DFT results

α-alumina, (Ge_Al + V_O) complex, charge -2, spin 1/2, about C1 symmetry, nucleus: Ge with 2 O at 2.13 to 2.41 Å and 2 Al at 2.34 to 2.36 Å, part of the defect and with the most spin by HSE06 (remark: the isotropic part lacks core polarization) => principal HFCC A(⁷³Ge), smallest in magnitude -392 MHz, principal HFCC A(⁷³Ge), intermediate in magnitude -395 MHz, principal component of A(⁷³Ge) with the largest absolute value -476 MHz
zinc-blende Si0.5Ge0.5, V_Ge, an ordered alloy, charge -1, spin 1/2, about Cs symmetry, nucleus: Ge with 4 Si at 2.40 to 2.46 Å, 2.46 Å from the atom with the most spin by HSE06 (remark: a lower, rearranged state exists; the state is in doubt; the ground state is unsure; the isotropic part lacks core polarization) => principal HFCC A(⁷³Ge), smallest in magnitude -17.2 MHz, principal HFCC A(⁷³Ge), intermediate in magnitude -17.9 MHz, principal component of A(⁷³Ge) with the largest absolute value -25.9 MHz
diamond-cubic germanium, (B_Ge + V_Ge) complex, at the measured lattice, charge 0, spin 1/2, about Cs symmetry, nucleus: Ge with 4 Ge at 2.45 to 2.48 Å, 5.95 Å from the atom with the most spin, mean of 2 alike by HSE06 (remark: sensitive to the k-mesh; rough, as it's sensitive to the k-mesh; the isotropic part lacks core polarization) => principal HFCC A(⁷³Ge), smallest in magnitude -16.2 MHz, principal HFCC A(⁷³Ge), intermediate in magnitude -16.5 MHz, principal component of A(⁷³Ge) with the largest absolute value -20.4 MHz
alpha-quartz silica, (Ge_Si + V_O) complex, charge +1, spin 1/2, about C1 symmetry, nucleus: Ge with 3 O at 1.75 Å, part of the defect and with the most spin by HSE06 (remark: this charge is never the stable one; the isotropic part lacks core polarization) => principal HFCC A(⁷³Ge), smallest in magnitude -629 MHz, principal HFCC A(⁷³Ge), intermediate in magnitude -630 MHz, principal component of A(⁷³Ge) with the largest absolute value -698 MHz
beta-silicon nitride, Ge_N, charge -2, spin 1/2, on the N site with 3 Si at a mean 1.74 Å, about Cs symmetry, nucleus: Ge with 3 Si at 2.19 to 2.22 Å, part of the defect, 2.19 Å from the atom with the most spin by HSE06 (remark: this charge is never the stable one; the isotropic part lacks core polarization) => principal HFCC A(⁷³Ge), smallest in magnitude 1.99 MHz, principal HFCC A(⁷³Ge), intermediate in magnitude 2.02 MHz, principal component of A(⁷³Ge) with the largest absolute value 2.63 MHz
rutile GeO2 (P42/mnm), vacancy of Ge next to a vacancy of O, charge -1, spin 1/2, about Cs symmetry, nucleus: Ge with 6 O at 1.78 to 1.95 Å, 3.34 Å from the atom with the most spin, mean of 2 alike by HSE06 (remark: the isotropic part lacks core polarization) => principal HFCC A(⁷³Ge), smallest in magnitude 0.81 MHz, principal HFCC A(⁷³Ge), intermediate in magnitude 1.02 MHz, principal component of A(⁷³Ge) with the largest absolute value 1.06 MHz
monoclinic zirconia (P2_1/c), Ge_Zr, charge -1, spin 1/2, about C1 symmetry, nucleus: Ge with 3 O at 1.84 to 1.87 Å, part of the defect and with the most spin by HSE06 (remark: this charge is never the stable one; the isotropic part lacks core polarization) => principal HFCC A(⁷³Ge), smallest in magnitude -1057 MHz, principal HFCC A(⁷³Ge), intermediate in magnitude -1058 MHz, principal component of A(⁷³Ge) with the largest absolute value -1105 MHz
hafnium silicate (I4_1/amd), Ge_Hf, charge -1, spin 1/2, about C2v symmetry, nucleus: Ge with 6 O at 2.07 to 2.20 Å, part of the defect and with the most spin by HSE06 (remark: this charge is never the stable one; the isotropic part lacks core polarization) => principal HFCC A(⁷³Ge), smallest in magnitude -1628 MHz, principal HFCC A(⁷³Ge), intermediate in magnitude -1629 MHz, principal component of A(⁷³Ge) with the largest absolute value -1639 MHz